Computed values

Formula & System & Theory & Nearest O–Zr separation [Å] \\
\hline
O in place of one Zr atom 4.6 Å below the Si-terminated ZrSi2(021) surface & axes c < a < b, O relaxes off the site & rev-vdW-DF2 & 2.36 \\